{"compound": "Lu8Hf3Se18", "space_group": "Cm", "method": "r2SCAN+D4", "modulus of rigidity [GPa]": 26, "modulus of elasticity in tension [GPa]": 63}
{"compound": "NiLaLi", "space_group": "No. 62", "method": "DFT-PBEsol", "modulus of rigidity [GPa]": 18, "modulus of elasticity in tension [GPa]": 47}
{"compound": "NbBiO5", "space_group": "No. 14", "method": "DFT-r2SCAN", "modulus of rigidity [GPa]": 55, "modulus of elasticity in tension [GPa]": 142}
{"compound": "PbBiAlTiO6", "space_group": "P42/m", "method": "DFT-PBEsol", "modulus of rigidity [GPa]": 45, "modulus of elasticity in tension [GPa]": 112}
{"compound": "Ga12La5SrBa2", "space_group": "No. 25", "method": "r2SCAN+rVV10", "modulus of rigidity [GPa]": 29, "modulus of elasticity in tension [GPa]": 70}
{"compound": "B14As3P11", "space_group": "No. 115", "method": "r2SCAN+rVV10", "modulus of rigidity [GPa]": 165, "modulus of elasticity in tension [GPa]": 372}
{"compound": "Ru8GeSi7", "space_group": "No. 221", "method": "DFT-r2SCAN", "modulus of rigidity [GPa]": 117, "modulus of elasticity in tension [GPa]": 307}
{"compound": "GeTe2", "space_group": "No. 186", "method": "r2SCAN+D4", "modulus of rigidity [GPa]": 4, "modulus of elasticity in tension [GPa]": 10}
{"compound": "Ta8Mo4AsSe23", "space_group": "P1", "method": "r2SCAN+rVV10", "modulus of rigidity [GPa]": 30, "modulus of elasticity in tension [GPa]": 75}
{"compound": "B33 TiNi", "space_group": "Cmcm", "method": "DFT-r2SCAN", "modulus of rigidity [GPa]": 44, "modulus of elasticity in tension [GPa]": 122, "experimental value": "TiNi (austenite, Pm-3m): Young's modulus 83 GPa (approximate value); TiNi (phase not stated): shear modulus 27 GPa (parent (austenite) phase)"}
{"compound": "Mg4Fe8S7O32SeF8", "space_group": "No. 1", "method": "r2SCAN+U", "modulus of rigidity [GPa]": 36, "modulus of elasticity in tension [GPa]": 93}
{"compound": "Ruddlesden–Popper Ti2Sr3O7", "space_group": "No. 139", "method": "DFT-r2SCAN", "modulus of rigidity [GPa]": 93, "modulus of elasticity in tension [GPa]": 232}